HSE06+D3(BJ)-ATM predicts that Y<sub>2</sub>Ga<sub>2</sub>AlInN<sub>6</sub> [P1] (P1 site ordering, fraction of unlike pairs = 43%) (remark: doubtful: it includes the strain energy of another functional's geometry) has an energy relative to the P1 ordering with 71% unlike pairs of 0.679 meV per atom.